Computed values

Crystal & Case & Method & Modulus of the imaginary frequency ω‡ [cm^-1] & Length of the additional Rh-Al bond between the two reactants [angstrom] & MBO(Rh–Al) for the additional bond between reactants 1 and 2 & sum of Hirshfeld charges on the atoms of the first reactant [e] \\
\hline
transition state of the gas-phase ligand exchange Rh(hfac)(CO)2 + AlH(CH3)2 → RhH(CO)2 + Al(hfac)(CH3)2 & singlet path, step 1 of 2; hfac: hexafluoroacetylacetonate & ωB97X-D3(BJ) & 120 & 2.91 & 0.17 & 0.20 \\